Computed values

| compound | case | functional | remark | result |
|---|---|---|---|---|
| surface reaction cyclo[CCH2CH2CHCCH2CHCH](ads) → cyclo[CCH2CHCHCCH2CHCH](ads) + H(ads) on Rh(100) | - | harmonic transition-state theory on rev-vdW-DF2 | this method missed its lab check on barriers | log10 kf(200 °C) in s⁻¹ 10.1; log10 kf(300 °C) in s⁻¹ 10.6; log10 kf(400 °C) in s⁻¹ 10.9; log10 kb (s⁻¹ per site, unit coverages) at 300 °C 7.5 |
| formation of CH* and adsorbed atomic carbon from CHC* on iridium (111) precovered with N at an areal density of 5.8 at./nm² | supercell area of 1.03 nm² | harmonic transition-state theory on optB88-vdW//rev-vdW-DF2 | the same calculation in rev-vdW-DF2 missed its lab check on clean surfaces' barriers; the layer rearranges into a higher form than its reference, and a lower one may exist | log10 kf(200 °C) in s⁻¹ -1.4; log10 kf(300 °C) in s⁻¹ 1.0; log10 kf(400 °C) in s⁻¹ 2.8 |
| Ru(C2H5)Cp(CO)2* → Ru(C2H4)Cp(CO)2* + H* on Ru(10-15) precovered with 8.9 CO per nm² | supercell area of 1.69 nm² | harmonic transition-state theory on rev-vdW-DF2 | this method missed its lab check on clean surfaces' barriers; may be too fast, as any rise to the separated fragments isn't counted | log10 kf(200 °C) in s⁻¹ 3.6; log10 kf(300 °C) in s⁻¹ 5.2; log10 kf(400 °C) in s⁻¹ 6.3 |
| loss of one H atom from adsorbed CH3CH(CH3)OH to the Mo(110) surface, leaving CH3CH(CH3)O* and H*, at a CH2CHCH2 precoverage of 2.7 per nm² | supercell area of 1.12 nm² | harmonic transition-state theory on r2SCAN+rVV10//rev-vdW-DF2 | the same calculation in rev-vdW-DF2 missed its lab check on clean surfaces' barriers; the barrier may be too high, as the path starts above the reactants' lowest state; may be too fast, as any rise to the separated fragments isn't counted | log10 kf(200 °C) in s⁻¹ 9.0; log10 kf(300 °C) in s⁻¹ 9.7; log10 kf(400 °C) in s⁻¹ 10.2 |